Calculations on GaIn4As3Bi2 (R3m) with PET-MAD-S 1.6 (machine-learned potential) yield a volume of 31 Å³/atom.